Computed values

Calculations on CoTi₃S₆ (space group R3̄) with DFT-r2SCAN (remark: the magnetic order is undecided) yield a total magnetic moment per atom of 0.0 μB/atom. In experiments on CoTi3S6 (phase not stated), the saturation moment per atom is 0.05 μB (saturation moment, per intercalated metal atom).
Calculations on Ti₅CuBi₃ (space group P6₃/mcm) with DFT-r2SCAN yield a total magnetic moment per atom of 0.0 μB/atom.
With DFT-HSE06, we obtain for matlockite-type BaBrF (space group P4/nmm) a total magnetic moment per atom of 0.0 μB/atom.
Calculations on hexagonal Mn5Si3 (space group P63/mcm) with DFT-r2SCAN yield a total magnetic moment per atom of 1.8 μB/atom.
With r2SCANh, we obtain for dolomite-type SrSn(BO₃)₂ (space group R3̄) a total magnetic moment per atom of 0.0 μB/atom.
Calculations on Sc₄O (space group Cmce) with r2SCAN+rVV10 (remark: the magnetic order is undecided) yield a total magnetic moment per atom of 0.5 μB/atom.
Calculations on BiTa₃O₉ (space group P2₁/m) with r2SCAN+rVV10 yield a total magnetic moment per atom of 0.0 μB/atom.
With rev-vdW-DF2, we obtain for BaCuGa (space group P213) a total magnetic moment per atom of 0.0 μB/atom.
With DFT-r2SCAN, we obtain for Cu₆ZnAl₃ (space group P3m1) a total magnetic moment per atom of 0.0 μB/atom.
Calculations on TiSnS2 (space group R-3m) with DFT-r2SCAN yield a total magnetic moment per atom of 0.0 μB/atom.
With DFT-r2SCAN, we obtain for α-Mn₃O₄ a total magnetic moment per atom of 0.0 μB/atom. As measured, it has a saturation moment per atom of 0.264 μB (body-centred tetragonal).
Calculations on Zr₄GeTe₅ (space group R3̄m) with r2SCAN+rVV10 yield a total magnetic moment per atom of 0.0 μB/atom.
Calculations on Na2MgSiO4 (space group Pc) with DFT-HSE06 yield a total magnetic moment per atom of 0.0 μB/atom.
Calculations on pyrochlore Y₂Ir₂O₇ with DFT-r2SCAN (remark: the magnetic order is undecided) yield a total magnetic moment per atom of 0.2 μB/atom.
Calculations on Ra3Ru2O9 (space group R-3c) with DFT-r2SCAN yield a total magnetic moment per atom of 0.3 μB/atom.
Calculations on Ba₃Y₄O₉ (space group R3) with DFT-HSE06 yield a total magnetic moment per atom of 0.0 μB/atom.